First-principles data

compound; symmetry; case; method; result; lab value
SrGa₄O₇; C2/c; -0.8% uniaxial deformation along [001]; HSE06 hybrid DFT; "first-shell O bond distance (max.) 1.885 Å; mean ε_trans 0.221 %"; -
Ba₂LuSbO₆; R3̄m; lattice parameters set to Ba₂LuBiO₆ values; r2SCAN meta-GGA; "lowest optical phonon frequency at Γ (imaginary shown as negative) 75.55 cm⁻¹; average high-frequency dielectric constant 4.029; static refractive index n(0) averaged over directions 2.007; optical anisotropy Δn (n_e − n_o) -0.002"; -
bixbyite Al2O3; Ia-3; -; r2SCAN meta-GGA; theoretical energy gap 6.3 eV; Al2O3 (α, R-3c): band gap = 8.8 eV (300 K)
Sn₂Bi₂Te₂S₃; Cm; -; r2SCAN+SOC; volume 31 A^3/atom; -